Formula, Case, Theory, Remark, "Minimum segregation energy over all sites, relative to the most stable bulk Cu site (negative if bound) [eV]"
Cl impurity in the coherent twin boundary (Σ3 [1-10](111) symmetric tilt) of FCC Cu, 1.51 solutes per nm² of boundary, r²SCAN, this method missed its lab check; the solute's site lies off the boundary plane, 0.01